DFT results

Calculations on an O atom (bonded to 1 In, 1 Ga and 1 Zn; 3.21 Å from the defect) at an O vacancy holding one H (charge +1; as H on metal; the missing O was bonded to 2 Ga and 1 Zn; nearest metals Ga at 1.8 Å, Zn at 2.0 Å, Ga at 2.8 Å, Zn at 3.2 Å and In at 3.3 Å) in non-crystalline InGaZnO4 with LAK on r²SCAN geometries (remark: such values missed their lab check; a learned potential made the glass) yield a ¹⁷O C_Q of 3.53 MHz.